DFT results

LAK predicts that V_Si^{×} (site 2 of 2) in alpha-silicon nitride (P31c, #159) (28-atom cell, N-rich) (remark: doubtful: it includes the strain energy of another functional's geometry) has a formation energy of 8.38 eV.
GGA-PBEsol predicts that V_Rb^{×} in RbAgF3 (Pm-3m, #221) (35-atom cell, from the pure elements) (remark: doubtful: it includes the strain energy of another functional's geometry) has a formation energy of 5.18 eV.
optB88-vdW predicts that V_Se^{×} in TaNbS3Se (P3m1, #156) (24-atom cell, from the pure elements) (remark: doubtful: it includes the strain energy of another functional's geometry) has a formation energy of 1.98 eV.
AM05 predicts that C_i^{×} in hcp ruthenium (36-atom cell, from the pure elements) (remark: doubtful: it includes the strain energy of another functional's geometry) has a formation energy of 1.66 eV.